Simulation summary

According to RPBE, interstitial N at the coincidence interface of Si-terminated CoSi2(111) with β-Si3N4(0001) (one solute atom per 0.49 nm², matched at 4:1 surface cells, rotated by 0°, Si3N4 strained by -1.2% and -1.2%) (remark: the same calculation in r2SCAN missed its lab check; an idealized interface, with no sites tried inside the Si3N4; the fracture surfaces are metastable) has a ΔW_sep per solute atom (Rice-Wang), solute on the CoSi₂ fracture surface, negative for embrittlement of 0.74 eV.
According to RPBE, Ag substitution for Si at the (110) TB in MnP-type NiSi (one segregated atom for every 0.68 nm² of boundary) (remark: not checked against measurements; the fracture surfaces are metastable) has a Rice-Wang ΔW_sep per solute, no solute migration to a better surface site after cleavage (< 0 embrittling) of -0.57 eV.
According to r2SCAN, Al in hcp Ru at the symmetric tilt grain boundary with boundary plane (101̄2) and rotation axis [12̄10] (one segregated atom for every 0.69 nm² of boundary) (remark: only its sign was checked against measurements) has a Rice-Wang change in cleavage work per impurity atom (negative when embrittling), impurity at its minimum-energy site on either cleaved surface of -0.57 eV and a W_sep(segregated) − W_sep(clean), solute at the lowest-energy site on either fracture surface of -0.13 J m-2.
At the PBEsol level, S at the Cu Σ11 (113) symmetric tilt GB with [11̄0] tilt axis (fcc) (one segregated atom for every 0.85 nm² of boundary) (remark: only its sign in r2SCAN was checked against measurements) shows a Rice-Wang ΔW_sep per solute, no solute migration to a better surface site after cleavage (< 0 embrittling) of -1.65 eV.